DFT results

r2SCAN predicts that Na3In3GeO8 (R-3m) has an energy above hull of 34 meV/atom, a cohesive energy of 4.34 eV/atom and a density of 5.39 g/cm³. r2SCAN+rVV10 gives C₃H₆N₂O₂S (P2₁/c) an electron density of states mass of 2.6 m_e, an effective density of conduction states at 300 K of 1.1e+20 per cm³, a distance to the next conduction band of 0.02 eV, a hole mass of 7.2 m_e, a hole density of states mass of 8.2 m_e and an effective density of valence states at 300 K of 5.9e+20 per cm³. r2SCAN predicts that ThRh₂ (P6₃/mmc) (remark: metallic, and in good metals electrons carry most of the heat) has an electronic thermal conductivity by Wiedemann Franz at 300 K of 15 W/(m K), a bulk over shear modulus of 4.95, a longitudinal sound speed of 3.93 km/s, a transverse sound speed of 1.57 km/s, a mean sound speed of 1.77 km/s, a Debye temperature of 198 K and a minimum lattice thermal conductivity of 0.55 W/(m K). r2SCAN gives Zn2Ga (Pnma) an interband ε2 (0.5 eV) of 58, an interband ε2 (0.75 eV) of 31, an interband ε2 (1 eV) of 19, an interband ε2 (1.25 eV) of 19, an interband ε2 (1.5 eV) of 21 and an interband ε2 (2 eV) of 45. r2SCAN predicts that Ac5O4(SeO3)2Cl3 (C2/m) has a field gradient Vzz (Se) of -36.3 ×10²¹ V/m² and a field gradient's asymmetry (Se) of 0.10. r2SCAN gives Ta2Ni3Ga (P63/mmc) an electrons per atom (filled shells, Ta 5d) of 4.1, a band centre from the Fermi level (filled shells, Ta 5d) of -2.47 eV, an electrons per atom (filled shells, Ni 3d) of 8.8, a band centre from the Fermi level (filled shells, Ni 3d) of -2.42 eV, an electrons per atom (filled shells, Ga 4s) of 1.2 and a band centre from the Fermi level (filled shells, Ga 4s) of -7.86 eV. r2SCAN predicts that V₇Co (I4/mmm) has a permittivity at 633 nm (ε1) of -8.0 and a permittivity at 633 nm (ε2) of 29. r2SCAN predicts that CaBiO₂Br (P2₁/m) has an electron effective mass of 0.99 m_e. r2SCAN predicts that ordered ZnIn₀.₅Ga₄.₅ (I4₁/amd) has a resistivity times mean free path along worst axis of 14.5 ×10⁻¹⁶ Ω m². r2SCAN predicts that Sc₂PtCuGa₄ (Amm2) has a permittivity at 633 nm (ε1) of 3.4 and a permittivity at 633 nm (ε2) of 24. r2SCAN predicts that BaCu6P4 (I4/mmm) has a mean Bader basin volume (Ba) of 25.2 Å³, a mean Bader basin volume (Cu) of 12.3 Å³ and a mean Bader basin volume (P) of 19.7 Å³. r2SCAN predicts that Fe4Rh2Pd2Pt (C2/m) has a magnetisation of 1.46 T and a spin polarisation at Fermi level of -46 %. r2SCAN predicts that Ba₂Sr₂Cu (P4/mmm) has a field gradient Vzz (Sr) of -5.74 ×10²¹ V/m², a field gradient's asymmetry (Sr) of 0.00, a quadrupole coupling size (Sr) of 42.3 MHz, a highest NQR line (Sr) of 7.05 MHz, a field gradient Vzz (Cu) of 2.01 ×10²¹ V/m² and a field gradient's asymmetry (Cu) of 0.00. r2SCAN+rVV10 shifted to the HSE06 gap gives Cs2ReI5Br (I4mm) a calculated onset above band gap of 0.29 eV, an onset of direct absorption at 10 per μm of 2.53 eV, a direct absorption at 589 nm of 0.00 per μm and an efficiency of an ideal solar cell 0.5 μm thick by direct absorption of 14.2 %. r2SCAN gives UMnAl₂ (Cmcm) a quadrupole coupling size (Al) of 2.71 MHz and a highest NQR line (Al) of 0.777 MHz. r2SCAN+rVV10 gives Tl₃PrSm₂Se₆ (C2/m) a formation energy of -1.59 eV/atom. r2SCAN+rVV10 predicts that K₂YPuTe₄ (P2/m) has an energy above hull of 0.0 meV/atom, a cohesive energy of 4.05 eV/atom, a density of 5.35 g/cm³ and a formation energy with spin-orbit coupling of -1.543 eV/atom. r2SCAN predicts that LiFe₆Ge₆ (P6/mmm) has a formation energy of -0.10 eV/atom. r2SCAN gives ordered Sr₀.₇₅Ca₀.₂₅ (I4/mmm) a nearest neighbours (Sr–Ca) of 4.22 Å and a nearest neighbours (Sr–Sr) of 4.22 Å. r2SCAN+rVV10 gives Ba3WN3 (P63/m) a formation energy of -0.98 eV/atom. r2SCAN predicts that DyPdSb (P6₃mc) has a states at Fermi level with spin-orbit coupling of 0.07 per eV per atom. r2SCAN+rVV10 gives NaBaAg2Te4 (I4mm) a states at Fermi level with spin-orbit coupling of 0.15 per eV per atom. r2SCAN+rVV10 predicts that CsLi₂(NH₂)₃ (Cmcm) has an elastic constant (C11) of 40.3 GPa, an elastic constant (C12) of 15.0 GPa, an elastic constant (C13) of 14.3 GPa, an elastic constant (C22) of 36.1 GPa, an elastic constant (C23) of 13.7 GPa and an elastic constant (C33) of 50.5 GPa. r2SCAN gives CaAgSn3 (Cmmm) a states at Fermi level with spin-orbit coupling of 0.30 per eV per atom. r2SCAN gives the 99Ru Mössbauer spectrum of Sc5RuCu4 (P4/mmm) an isomer shift against Ru metal (Ru) of -0.04 mm/s, a quadrupole coupling (Ru) of 0.40 mm/s, a field gradient Vzz (Ru) of 5.11 ×10²¹ V/m² and a field gradient's asymmetry (Ru) of 0.00. r2SCAN predicts that ScVSn (P4/nmm) has a plasma frequency of 2.39 eV, a rms Fermi velocity of 2.32 ×10⁵ m/s and a resistivity times mean free path of 20.9 ×10⁻¹⁶ Ω m². r2SCAN predicts that MnNiSn (F4̄3m) has a nearest neighbours (Mn–Ni) of 2.55 Å and a nearest neighbours (Ni–Sn) of 2.55 Å. r2SCAN gives ordered PbHf₀.₅Ti₀.₅O₃ (I4mm) a formation energy of -2.64 eV/atom. r2SCAN gives ScFePd4Ga2 (P4/mmm) a states at the Fermi level of 0.52 per eV per atom. r2SCAN gives Gd₆SeO₁₂ (R3̄) a mean spins with what they induce (Gd) of 7 μB. HSE06 predicts that C₁₁H₉FN₂O₂ (P1̄) has a calculated least direct gap of 4.26 eV and a calculated band gap with spin-orbit coupling of 4.26 eV. r2SCAN predicts that cryolite-type Na₃ScCl₆ has an electron mass (at 2° from a) of 14 m_e, an electron mass (at 2° from the normal to the ab plane) of 20 m_e and an electron mass (along b) of 20 m_e.